DFT results

[transition-state theory on HSE06-D3(BJ)//r²SCAN+rVV10] amorphous Al2O3 with 7.2 OH/nm², reaction C10H23OSi* + H* → C10H24OSi at a full inhibitor layer of (dimethylamino)dimethyl(octyl)silane (bound by SiMe2(nOct)(NMe2) + H* → SiC10H23* + C2H7N; 2.7 per nm²), A = 1.11 nm² per cell (remark: r2SCAN+rVV10 missed its lab check on layers' densities and losses; crowded by its periodic images; one patch of a glass that a learned potential made; the slab has a lower form): Arrhenius parameter Ea for the forward rate constant at 250 °C = 0.30 eV, decadic logarithm of the rate constant for the forward step in s⁻¹ at 250 °C = 10.1, log10 of the backward rate constant (s⁻¹) at 250 °C = 12.2
[transition-state theory on HSE06-D3(BJ)//r²SCAN+rVV10] amorphous Si3N4 with 4.3 NH2 and 4.3 NH per nm², reaction C5HF6O2* + H* → Hhfac at a full inhibitor layer of hexafluoroacetylacetone (enol) (bound by Hhfac + NH2* → C5HO2F6* + NH3; 1.7 per nm²), 1.16 nm² cell (remark: r2SCAN+rVV10 missed its lab check on layers' densities and losses; its edge-sharing tetrahedra may be unusually reactive; one patch of a glass that a learned potential made; the slab has a lower form): Arrhenius parameter Ea for the forward rate constant at 250 °C = 3.81 eV, decadic logarithm of the rate constant for the forward step in s⁻¹ at 250 °C = -23.4, log10 of the backward rate constant (s⁻¹) at 250 °C = 8.6, Arrhenius-form activation energy for release of the gaseous product from the surface at 250 °C = 0.58 eV, common logarithm of k_des in s⁻¹ for the volatile product at 250 °C = 12.0
[transition-state theory on optB88-vdW//r²SCAN+rVV10] bare W(110), reaction C2H3O2* → CH3* + CO2 at a full inhibitor layer of acetic acid (bound by AcOH → C2H3O2* + ½ H2; 7.4 per nm²), 1.48 nm² cell (remark: r2SCAN+rVV10 missed its lab check on layers' densities and losses; a higher saddle may lie on the way; with estimated vibrations): Arrhenius parameter Ea for the forward rate constant at 250 °C = 3.28 eV, decadic logarithm of the rate constant for the forward step in s⁻¹ at 250 °C = -18.3, log10 of the backward rate constant (s⁻¹) at 250 °C = 10.3